compound, symmetry, functional, remark, energy of mixing from Ca3WO6 and Pb3WO6 in the C2/m structure [meV/atom]
CaPb₂WO₆, C2/m, MACE-MPA-0 (machine-learned potential), doubtful: the cell and its end members may not have kept one structure, -29.99